At the r2SCAN level, Ca1 P1 Pd1 in I4₁md shows an ωp of 4.16 eV, an RMS Fermi velocity of 6.28 ×10⁵ m/s, a bulk resistivity × electron mean free path of 18.2 ×10⁻¹⁶ Ω m², a lowest Drude plasma frequency of 3.82 eV, a maximum Drude plasma frequency of 4.32 eV and a best-axis ρλ of 16.3 ×10⁻¹⁶ Ω m².
At the r2SCAN+rVV10 level, LaMnC in P4/nmm shows a lanthanum site moment of -0.05 μ_B, a manganese site moment of 1.78 μ_B and a carbon site moment of -0.15 μ_B.